Computed values

At the DFT-r2SCAN level, a regular O atom near the interface of amorphous Al2O3 on amorphous InGaZnO4 (0.6 Å into the amorphous Al2O3 from interface 1, total charge +1, reaction: O-H → H on another O, sought towards the channel's middle) (remark: one path at one site in one model; only H's modes are counted; not checked against measurements) shows a zero-point correction to the forward barrier (with hydrogen) of -0.147 eV, a zero-point correction to the forward barrier (with deuterium) of -0.104 eV, a zero-point correction to the reverse barrier (with hydrogen) of -0.136 eV, a zero-point correction to the reverse barrier (with deuterium) of -0.096 eV, a zero-point correction to the reaction energy (with hydrogen) of -0.012 eV and a zero-point correction to the reaction energy (with deuterium) of -0.008 eV.
According to LC-ωPBE-D3(BJ)/SMD//B3LYP-D4 with no outer waters, the aqueous conversion of [MnF2(H2O)4] (octahedral, sextet) to [MnF2(H2O)3] (trigonal bipyramidal, sextet) (balanced by liquid water) (remark: not checked against measurements) has a standard Gibbs energy change at 25 °C of -6.9 kJ/mol.
According to ωB97M-V//ωB97X-D3(BJ), the gas-phase dissociative electron attachment e⁻ + SiMe(OH) → SiMe + OH⁻ (remark: not checked against measurements) has a thermochemical threshold energy at 0 K of 3.59 eV.
According to DFT-PBEsol, LaPdGa6 in P4/mmm, No. 123 (r2SCAN structure) has a mean Fermi velocity of 7.44 ×10⁵ m/s.
According to r2SCAN+rVV10//rev-vdW-DF2, the splitting of surface-bound MoO(NH2) into surface-bound MoO(NH) and one hydrogen adatom on the (001) face of beta-Mo2N terminated by molybdenum and nitrogen (remark: this method puts whole depositions too far uphill) has a reaction energy (each species adsorbed separately) of 0.03 eV.
At the transition-state theory on r2SCAN+rVV10 level, H2 adsorbed on a full inhibitor layer of 1,3-dimethylimidazol-2-ylidene (bound by IMe → C5H7N2* + ½ H2; 2.6 per nm²) on bare (110) face of molybdenum (1.54 nm² cell) (remark: this method missed its lab check on layers' densities and losses) shows a Arrhenius activation energy of molecular desorption (250 °C) of 0.00 eV, a log10 of the prefactor of molecular desorption in s⁻¹ (250 °C) of 12.8, a log10 of the rate constant of molecular desorption in s⁻¹ (150 °C) of 12.7, a log10 of the rate constant of molecular desorption in s⁻¹ (250 °C) of 12.7, a log10 of the rate constant of molecular desorption in s⁻¹ (350 °C) of 12.7 and a log10 of the rate constant of molecular desorption in s⁻¹ (450 °C) of 12.7.
At the harmonic transition-state theory on rev-vdW-DF2 level, the reaction Ir(EtCp)(cod)* → Ir(cod)* + (EtCp)* on Ir(111) precovered with 5.0 O per nm² (1.61 nm² cell, cod: 1,5-cyclooctadiene) (remark: this method missed its lab check on clean surfaces' barriers; any barrier to entering the layer is left out; the saddle is mainly another motion than the bond's breaking; may be too fast, as any rise to the separated fragments isn't counted) shows a log10 of the reaction probability per collision from the gas (300 °C, if the layer doesn't block it) of -1.6.
At the DFT-r2SCAN level, C_i migration in titanium in P63/mmc, No. 194 (at the highest saddle for diffusion within the (001) plane, C next to 6 Ti) shows a shortest C-Ti distance of 2.02 Å, a distance of C from the nearest ideal Ti site of 1.47 Å and a length of C's hop of 1.45 Å.
According to DFT-r2SCAN, ZnO in the B4 (wurtzite) structure (stress-free, uniform polarization reversal through the layered hexagonal structure) has a spontaneous polarization (half the charge switched along c) of 84.9 μC/cm².
At the harmonic transition-state theory on RPBE//rev-vdW-DF2 level, the elementary step Al(C2H5)Cl2* → AlCl2* + C2H5* on IrAl(110) with mixed Al/Ir termination (remark: an earlier saddle may be higher) shows a log10 of the forward rate constant in s⁻¹ (200 °C) of 9.6, a log10 of the forward rate constant in s⁻¹ (300 °C) of 10.1, a log10 of the forward rate constant in s⁻¹ (400 °C) of 10.4, a log10 of the backward rate constant in s⁻¹ (300 °C, per site at unit coverages) of 7.1 and a log10 of the reaction probability per collision from the gas (300 °C) of -0.5.
At the DFT-r2SCAN level, the Si surface vacancy on CsCl-structured RuSi(111) with Si termination (ideal cut, lowest-energy termination) (remark: not checked against measurements; this ideal face wouldn't be stable in equilibrium) shows a Vineyard attempt frequency of 210 THz and a magnitude of the saddle's imaginary frequency of 2.8 THz.
At the binary-encounter-Bethe (BEB) theory on Hartree-Fock orbitals with an ωB97M-V threshold level, gaseous GeMe3(NCO) (name: (isocyanato)trimethylgermane) (remark: not checked against measurements) shows an electron-impact ionization rate coefficient (Maxwellian electrons, kT = 2 eV) of 2.2e-16 m³/s, an electron-impact ionization rate coefficient (Maxwellian electrons, kT = 3 eV) of 2.1e-15 m³/s, an electron-impact ionization rate coefficient (Maxwellian electrons, kT = 5 eV) of 1.6e-14 m³/s and an electron-impact ionization rate coefficient (Maxwellian electrons, kT = 10 eV) of 9.4e-14 m³/s.
At the r2SCAN-D4/SMD//B3LYP-D4 with 12 explicit outer waters level, the aqueous equilibrium [NbO(OH)3(H2O)2] + H3PO4 ⇌ [NbO(H2PO4)(OH)2(H2O)2] + H2O (ligand, in any protonation state: phosphate) (remark: not checked against measurements, and ωB97M-V/SMD's mean absolute error on binding constants is 1.8 log units) shows a log10 of the equilibrium constant at 25 °C of 2.4.
At the collision-limit rate theory on ωB97M-V//ωB97X-D3(BJ) level, the gas-phase ligand exchange ZrCl4 + BH3 → ZrHCl3 + BH2Cl (remark: not checked against measurements; no saddle was found, and the real rate may be far lower) shows a log10 of an upper bound on the rate constant in cm³ molecule⁻¹ s⁻¹ (100 °C, high-pressure limit) of -21.4, a log10 of an upper bound on the rate constant in cm³ molecule⁻¹ s⁻¹ (200 °C, high-pressure limit) of -18.5, a log10 of an upper bound on the rate constant in cm³ molecule⁻¹ s⁻¹ (300 °C, high-pressure limit) of -16.6 and a log10 of an upper bound on the rate constant in cm³ molecule⁻¹ s⁻¹ (400 °C, high-pressure limit) of -15.2.
At the r2SCAN with HSE06 band edges level, the As interstitial in HZO in Cmmm, No. 65 (in the growth that favours it most, with chemical potentials relative to the elements of 0 eV for As) (remark: a lower state may be missing; not checked against measurements) shows a formation energy with Fermi level at valence band top (charge -4) of 21.38 eV and a formation energy with Fermi level at valence band top (charge -5) of 26.29 eV.
According to r2SCAN+rVV10, one HCl molecule on free-standing monolayer h-BN with a four-atom hole (one N and its three neighbours) whose 6 rim atoms are replaced by O (at the transition state for passing through) has a Cl-H bond length in the molecule of 1.275 Å, a widening of the opening (mean in-plane move of the nearest atoms away from the guest) of 0.08 Å, a largest displacement of an atom of the sheet of 0.65 Å, a deformation energy of the sheet of 0.60 eV and a net spin moment of 0.00 μB.
At the r2SCAN+rVV10 level, the band of the O-H stretch of hydrogen-bonded OH2 bonded to Al (the 3rd highest in wavenumber of 6 such; one mode per cell) on AlN(0001) with H2O on one quarter of the topmost Al atoms and OH on all the others (1.0 nm² cell) (remark: the slab has an unscreened polarization field; noisy force constants) shows a Cartesian force constant between the bond's two atoms (along the bond) of 30.9 eV/Å².
At the scalar-relativistic r2SCAN level, an isolated pair of neutral Rb and Ba atoms (lowest electronic state found, spin-unrestricted) shows a net number of unpaired spins (0.9 Å apart) of 1, a net number of unpaired spins (1 Å apart) of 1, a net number of unpaired spins (1.1 Å apart) of 1, a net number of unpaired spins (1.2 Å apart) of 1, a net number of unpaired spins (1.3 Å apart) of 1 and a net number of unpaired spins (1.4 Å apart) of 3.
At the DFT-HSE06 level, Sc on Si's site in beta-Si3N4 in P63/m (with the pure elements as reservoirs) (remark: a hybrid suits this metal reservoir poorly; not checked against measurements) shows a formation energy with Fermi level in mid gap of -0.06 eV, a most stable charge with Fermi level in mid gap of -1 e, a formation energy with Fermi level at valence band top (charge 0) of 2.24 eV, a formation energy with Fermi level at valence band top (charge -1) of 2.82 eV and a formation energy with Fermi level at valence band top (charge -3) of 14.27 eV.
At the r2SCAN+rVV10 level, 1.5 HF/nm² adsorbed on fluorinated α-Al2O3(0001) with an initial bridging-F coverage of 15.3 nm⁻² (1.37 nm² cell) (remark: a rebuilt layer, which a real surface needn't reach; from a provisional projection) shows a mean ICOHP of the intact back bonds to F, O before the modification (surface Al bonded to 1 F of the added atoms) of -4.71 eV and a mean ICOHP of the intact back bonds to F, O after the modification (surface Al bonded to 1 F of the added atoms) of -5.05 eV.
According to ωB97M-V//PBE0-D3(BJ), the gas-phase reaction WPhF5 → WF5 + Ph (remark: not checked against measurements) has a bond dissociation enthalpy at 298 K of 227.7 kJ/mol, a Gibbs energy of reaction at 298 K and 1 bar of 171 kJ/mol, a Gibbs energy of reaction at 500 K and 1 bar of 131 kJ/mol and a Gibbs energy of reaction at 700 K and 1 bar of 92 kJ/mol.
At the harmonic transition-state theory on RPBE//rev-vdW-DF2 level, the elementary step SiHN(CH3)2* + * → SiN(CH3)2* + H* on NiSi2(111) with Si termination shows a log10 of the forward rate constant in s⁻¹ (200 °C) of 8.7, a log10 of the forward rate constant in s⁻¹ (300 °C) of 9.5, a log10 of the forward rate constant in s⁻¹ (400 °C) of 10.1 and a log10 of the backward rate constant in s⁻¹ (300 °C, per site at unit coverages) of 7.9.
At the HSE06 on r2SCAN geometries level, an O atom (bonded to 1 In, 2 Ga and 1 Zn; 2.58 Å from the defect) at an O vacancy holding one H (charge +1; as H on metal; the missing O was bonded to 2 In and 1 Ga; nearest metals Ga at 1.8 Å, In at 2.2 Å, In at 3.0 Å, Ga at 3.7 Å and Ga at 3.7 Å) in InGaZnO4 with an amorphous structure (remark: such values missed their lab check; a learned potential made the glass; the sign means little, as η is near 1) shows a quadrupole coupling C_Q of ¹⁷O of -3.94 MHz.
According to r2SCAN+rVV10, the etch step CCl4(g) → CCl3 (on 1 Ru) + Cl (on 1 Ru), where the CCl3 is held only through its Cl, with no bond from its C to the surface (CCl4 breaking its C-Cl bond) on bare RuAl(110) (1.00 nm² cell) (remark: r2SCAN+rVV10's magnetism here may be an artefact) has a zero-point correction to the activation barrier (from the adsorbed state) of -0.02 eV, a zero-point correction to the transition-state energy (relative to the separated reactants) of -0.02 eV and a zero-point correction to the adsorption energy before reaction of 0 eV.
According to binary-encounter-Bethe (BEB) theory on Hartree-Fock orbitals with an ωB97M-V threshold, gaseous OsH (name: osmium monohydride) (remark: not checked against measurements; Hartree-Fock's electronic state may differ from DFT's) has a peak total electron-impact ionization cross section of 6.55 Å² and an electron energy at the peak of the ionization cross section of 62 eV.
According to PBEsol on HSE06 geometries, the Cu interstitial in α-quartz silica (charge 0, spin 1/2, about C2 symmetry, nucleus: O with 2 Si at 1.63 to 1.64 Å and 1 Cu at 2.15 Å, 2.15 Å from the atom with the most spin, mean of 2 alike) (remark: this charge is never the stable one) has an isotropic ¹⁷O hyperfine coupling a of -32.0 MHz, an axial ¹⁷O hyperfine coupling b (A∥ = a + 2b) of -2.23 MHz, a quadrupole coupling eQVzz/h of ¹⁷O of -4.76 MHz and a net spin on the atom (in its Voronoi cell) of 0.022 electrons.
At the ωB97M-V//PBE0-D3(BJ) level, the gas-phase reaction SiH3(NEt2) → SiH2 + HNEt2 (remark: not checked against measurements) shows an activation enthalpy at 298 K (one step) of 272.5 kJ/mol, a Gibbs energy of activation at 298 K and 1 bar (one step) of 274 kJ/mol, a Gibbs energy of activation at 500 K and 1 bar (one step) of 274 kJ/mol and a Gibbs energy of activation at 700 K and 1 bar (one step) of 274 kJ/mol.
According to RPBE on rescaled r2SCAN geometries, a free-standing 0.55 nm diameter [001] nanowire of TiSi2 in Cmcm (6 atoms per repeat, as Ti2Si4) has a largest atomic magnetic moment of 0.64 μB, a lowest atomic magnetic moment (negative if opposed to the largest) of -0.01 μB and a net sum of the atomic magnetic moments (per 6-atom cell) of 1.24 μB.
According to DFT-r2SCAN, an In atom (bonded to 5 O; to 6 O without the defect; 2.54 Å from the defect) at an O vacancy (charge 0; the missing O was bonded to 3 In and 1 Zn; nearest metals In at 1.8 Å, Zn at 1.8 Å, In at 2.5 Å, In at 3.1 Å and Zn at 3.6 Å) in amorphous In-Ga-Zn oxide (In:Ga:Zn = 4:2:3) (remark: not checked against measurements; a learned potential made the glass; with the core hole its sign may differ) has an initial-state In 1s binding-energy shift (relative to its element's mean in the defect-free film) of 0.38 eV and an initial-state In 1s binding-energy shift (relative to the same atom without the defect) of 0.58 eV.
At the r2SCAN+rVV10 level, HfO2 in the polar orthorhombic Pca2_1 structure with Zr replacing 25% of the cations, the dopants filling adjacent (001) cation planes of the polar phase in turn (stress-free, Hf24Zr8O64 cell, uniform polarization reversal with the polar and spacer layers swapping roles) shows a mean travel of the anions relative to the cations of 0.572 Å and an effective charge of an anion over its travel of -1.95 e.
At the DFT-HSE06 level, wurtzite GaN with Mg on 8.33% of the cation sites and O on 8.33% of the anion sites (stress-free, one quasi-random Ga44Mg4N44O4 cell) (remark: not checked against measurements) shows a lattice constant a of 3.196 Å and a lattice constant c of 5.183 Å.
At the transition-state theory on r2SCAN+rVV10 level, the reaction Ge-H* + Ge2H6 → Ge-GeH3* + GeH4 on dimerized (100) face of Si0.5Ge0.5 (2×1 reconstruction, every dimer atom singly H-terminated) (1.22 nm² cell, gas at 10 Pa) (remark: this method missed its lab check on sticking probabilities; one random arrangement of the alloy; with estimated vibrations) shows a log10 of the prefactor of the reaction from the adsorbed state in s⁻¹ (250 °C) of 12.4 and a log10 of the rate constant of the reaction from the adsorbed state in s⁻¹ (250 °C) of -8.8.